We ran r2SCAN+rVV10 on a silver (001)/barium fluoride (111) stack and found that its spacing is 2.56 Å. We ran r2SCAN+rVV10 on an indium (101)/anatase-structured titanium dioxide (101) stack and found that its spacing is 2.49 Å. When an aluminum (111)/dimolybdenum nitride (100) stack is calculated with r2SCAN+rVV10, the spacing is 2.17 Å. When a hafnium (0001)/lanthanum scandate (100) stack is calculated with r2SCAN+rVV10, the spacing is 1.45 Å. When Cu(001) on Ta2O5(110) (B-type pentoxide structure) is calculated with r2SCAN+rVV10, the spacing is 2.05 Å. We ran r2SCAN+rVV10 on a cadmium (0001)/barium fluoride (111) stack and found that its spacing is 2.84 Å. When a beryllium (0001)/YLF (112) stack is calculated with r2SCAN+rVV10, the spacing is 1.99 Å. We ran r2SCAN+rVV10 on In(101) on BeAl2O4(101) (olivine structure) and found that its spacing is 1.73 Å. We ran r2SCAN+rVV10 on a gold (001)/tantalum pentoxide (100) stack and found that its spacing is 2.40 Å. When a palladium (111)/corundum-structured gallium oxide (01−12) stack is calculated with r2SCAN+rVV10, the spacing is 2.06 Å. When an iridium (001)/TiO2-terminated strontium titanate (001) stack is calculated with r2SCAN+rVV10, the spacing is 2.07 Å. We ran r2SCAN+rVV10 on a bismuth (0001)/magnesium carbonate (10−14) stack and found that its spacing is 2.80 Å. We ran r2SCAN+rVV10 on an yttrium (0001)/N-terminated ditantalum nitride (0001) stack and found that its spacing is 1.40 Å. We ran r2SCAN+rVV10 on Zn(0001) on LaAlO3(10−14) (rhombohedral perovskite structure) and found that its spacing is 2.35 Å. We ran r2SCAN+rVV10 on Ti(0001) on YPO4(100) (zircon structure) and found that its spacing is 1.79 Å. When a titanium aluminide (101)/calcium fluoride (110) stack is calculated with r2SCAN+rVV10, the spacing is 2.16 Å. When an aluminum (111)/magnesium oxide (110) stack is calculated with r2SCAN+rVV10, the spacing is 2.25 Å. We ran r2SCAN+rVV10 on a tantalum (110)/lanthanum indate (100) stack and found that its spacing is 1.26 Å. We ran r2SCAN+rVV10 on Co(0001) on TiO2(101) (rutile structure) and found that its spacing is 1.62 Å. When an aluminum (001)/4H-structured silicon carbide (10−10) stack is calculated with r2SCAN+rVV10, the spacing is 1.72 Å. When Ag(001) on Sr-ended SrHfO3(101) (orthorhombic perovskite structure) is calculated with r2SCAN+rVV10, the spacing is 2.64 Å. When an iron (110)/zinc oxide (11−20) stack is calculated with r2SCAN+rVV10, the spacing is 1.45 Å. When a tungsten (110)/lanthanum gallate (100) stack is calculated with r2SCAN+rVV10 (remark: the interface didn't stay intact), the spacing is 1.30 Å. We ran r2SCAN+rVV10 on La(111) on Al-ended Ti2AlN(0001) (211 MAX structure) and found that its spacing is 2.67 Å. We ran r2SCAN+rVV10 on an aluminum (111)/WSi-terminated pentatungsten trisilicide (110) stack and found that its spacing is 1.79 Å. We ran r2SCAN+rVV10 on an iron (110)/tetragonal zirconia-structured zirconia (101) stack and found that its spacing is 1.51 Å. We ran r2SCAN+rVV10 on a titanium aluminide (101)/α-silicon nitride-structured silicon nitride (10−10) stack and found that its spacing is 1.81 Å. When an osmium (0001)/polar orthorhombic hafnia-structured zirconia (100) stack is calculated with r2SCAN+rVV10, the spacing is 1.69 Å. When Cd(0001) on LaPO4(010) (monazite structure) is calculated with r2SCAN+rVV10, the spacing is 2.41 Å. When La(111) on LaScO3(001) (orthorhombic perovskite structure) is calculated with r2SCAN+rVV10, the spacing is 1.69 Å. When a copper (111)/tungsten trioxide (010) stack is calculated with r2SCAN+rVV10, the spacing is 1.35 Å. When an aluminum (111)/dinickel silicide (210) stack is calculated with r2SCAN+rVV10, the spacing is 1.79 Å.